Within transition-state theory on rev-vdW-DF2//r2SCAN+rVV10 (no better than guessing on published processes), the initial uptake of (1-ethyl-1,4-cyclohexadiene)(ethylbenzene)ruthenium after the inhibitor 3-hexyne (100 Pa; a layer with a one-molecule gap in each cell wherever it stays) on adsorbate-free TiN(100) versus a-Si$_3$N$_4$ with coverages of 4.3 NH$_2$ nm⁻² and 4.3 NH nm⁻² (precursor at 10 Pa) (remark: this method missed its lab check on sticking probabilities; first steps on ideal surfaces, not a film's selectivity; one patch of a glass that a learned potential made; the limits are for a further step that takes 1 s or no time; the slab has a lower form; this approach missed its lab check on selectivity; uptake on Si3N4 is rough; uptake on TiN(100) is rough) is found to have a lower bound on log10 of the TiN(100):Si$_3$N$_4$ uptake-rate ratio at 150 °C of 5.5, a lower bound on log10 of the TiN(100):Si$_3$N$_4$ uptake-rate ratio at 250 °C of 4.7, a lower bound on log10 of the TiN(100):Si$_3$N$_4$ uptake-rate ratio at 350 °C of -4.7, an upper estimate of the log10 relative uptake rate, TiN (100) versus Si$_3$N$_4$, at 150 °C of 11.6, an upper estimate of the log10 relative uptake rate, TiN (100) versus Si$_3$N$_4$, at 250 °C of 8.9 and an upper estimate of the log10 relative uptake rate, TiN (100) versus Si$_3$N$_4$, at 350 °C of -1.8.